First-principles data

WPN (space group P3m1) was studied in DFT-HSE06, where its calculated E_gap equals 1.09 eV.
Within DFT-r2SCAN, tetragonal KLa4Pd15 (space group P4/mmm, #123) is found to have a calculated E_gap of 0.00 eV.
the orthorhombic Ge2NiPt(0 0 1) surface (space group Pmn21, #31) (treated as non-magnetic) was studied in DFT-r2SCAN, where its surface formation energy equals 1.27 J m-2.
Within DFT-r2SCAN, the rhombohedral C3Hf5N2(10-110) surface (space group R-3m, #166) is found to have an adsorption energy of the undissociated NH3 molecule with the r²SCAN meta-GGA of -0.93 eV.
Within DFT-HSE06, tetragonal CsNa2S4V (space group I-42m, #121) is found to have a calculated E_gap of 2.45 eV.
Within DFT-r2SCAN, rhombohedral GaNaO4Si (space group R3, #146) is found to have a net magnetic moment μ of 0.00 μB per atom.
orthorhombic Cu4Ni7Si (space group Pmmm, #47) was studied in DFT-r2SCAN, where its shear modulus G equals 81 GPa and its modulus of elasticity equals 215 GPa.
Within DFT-r2SCAN, trigonal C3CsSe6Ta6 (space group P-31m, #162) is found to have a V/N of 21.8 Å³ per atom.